- Ir<sub>2</sub>Si (space group Pnma), (001) slab, 15.3 Å thick film: LDA (remark: doubtful: it includes the strain energy of another functional's geometry) surface energy 2.47 J/m²
- Pd3Ag2Sn (space group P2/m), (001) surface, 6.9 Å film: r²SCAN surface energy 0.99 J/m²
- IrIn (space group C2/m), (100) surface, 17.4 Å film: PET-MAD-S 1.6 (machine-learned potential) (remark: doubtful: the cells may differ in a second way, such as a distortion that only some of them made, so their differences needn't come from the stated change) surface energy 1.68 J/m²
- Mg<sub>3</sub>O<sub>6</sub>W (space group P2<sub>1</sub>/c), (001) slab, 11.3 Å thick film: MS1 (remark: doubtful: it includes the strain energy of another functional's geometry) surface energy 1.19 J/m²
- CoPt<sub>5</sub> (space group Cmmm), (010) slab, 11.6 Å thick film: r²SCAN surface energy 1.91 J/m²
- FeMoNiPt (space group I-4m2), (100) slab, 7.2 Å thick film: BEEF-vdW (remark: doubtful: it includes the strain energy of another functional's geometry) surface energy 2.40 J/m²
- Ir6Al2B (space group Fm-3m), (111) surface, 9.1 Å film: r²SCAN surface energy 2.40 J/m²
- InV<sub>2</sub> (space group I4/mmm), (110) slab, 6.7 Å thick film: PBEsol surface energy 2.04 J/m²
- AgRbS<sub>3</sub> (space group C2/c), (001) slab, 3.5 Å thick film: HSE06 surface energy 0.09 J/m²
- Br<sub>6</sub>Fr<sub>2</sub>Nb (space group Fm-3m), (111) slab, 12.4 Å thick film: SCAN+rVV10 (remark: doubtful: it includes the strain energy of another functional's geometry) surface energy 0.15 J/m²
- AlS<sub>2</sub>Sn (space group R-3m), (11-20) slab, 5.2 Å thick film: SCAN+rVV10 (remark: doubtful: it includes the strain energy of another functional's geometry) surface energy 0.77 J/m²
- NiPt<sub>2</sub>Ru<sub>3</sub> (space group Cm), (010) slab, 4.1 Å thick film: HSE06 (remark: doubtful: it includes the strain energy of another functional's geometry) surface energy 2.19 J/m²